{"compound": "Sn2TiS2Se4", "space_group": "P3m1", "system": "niobium at the tin position (next to 6 S), 12.5% Nb substitution", "method": "PBE+D3(BJ)", "a-axis lattice constant [angstrom]": 3.670, "lattice parameter c [angstrom]": 17.61, "average bond length at the dopant site (6 nearest neighbors) [angstrom]": 2.491, "volume change per atom [%]": -0.478}
{"compound": "ordered AlP0.5As0.5", "space_group": "R3m", "system": "sulfur at the arsenic position, +1.5% biaxial strain in the (0001) plane (cubic {111}), 1 in 7 substituted", "method": "PBEsol", "a-axis lattice constant [angstrom]": 4.001, "lattice parameter c [angstrom]": 18.96, "average bond length at the dopant site (4 nearest neighbors) [angstrom]": 2.447, "volume change per atom [%]": -0.991}
{"compound": "Cd4SSe2Te", "space_group": "Pm", "system": "As substituting for Te, 1 in 4", "method": "PBEsol", "a-axis lattice constant [angstrom]": 7.078, "unit-cell parameter b [angstrom]": 4.214, "lattice parameter c [angstrom]": 7.554, "average bond length at the dopant site (4 nearest neighbors) [angstrom]": 2.584, "volume change per atom [%]": -1.533}
{"compound": "titanium orthosilicate", "space_group": "Cmmm", "method": "PBE", "a-axis lattice constant [angstrom]": 6.307, "unit-cell parameter b [angstrom]": 6.371, "lattice parameter c [angstrom]": 2.812, "mass density [g/cm3]": 4.113, "nearest-neighbor distance averaged over all atoms [angstrom]": 1.845, "shortest interatomic distance d_min [angstrom]": 1.826}
{"compound": "CrTiC2", "space_group": "R-3m", "system": "molybdenum at the chromium position, 1 out of 7", "method": "PBEsol", "a-axis lattice constant [angstrom]": 2.945, "lattice parameter c [angstrom]": 14.54, "average bond length at the dopant site (6 nearest neighbors) [angstrom]": 2.104, "volume change per atom [%]": 1.893}
{"compound": "AlNb6Sb", "space_group": "Pm-3", "system": "lead at the aluminum position, 25% Pb substitution", "method": "PBEsol", "a-axis lattice constant [angstrom]": 5.214, "average bond length at the dopant site (12 nearest neighbors) [angstrom]": 2.985, "volume change per atom [%]": 1.250}
{"compound": "CuBa2O2Cl", "space_group": "R-3m", "method": "PBEsol", "a-axis lattice constant [angstrom]": 4.258, "lattice parameter c [angstrom]": 28.07, "observed": "a = 4.264, c = 28.57 Å (X-ray diffraction)"}
{"compound": "ordered W0.5Mo0.5S1.75Te0.25", "space_group": "P3m1", "system": "nitrogen at the sulfur position (site 5 of 7), 1 out of 21", "method": "r2SCAN+D3(BJ)", "a-axis lattice constant [angstrom]": 3.202, "lattice parameter c [angstrom]": 25.04, "average bond length at the dopant site (3 nearest neighbors) [angstrom]": 2.013, "volume change per atom [%]": -1.051}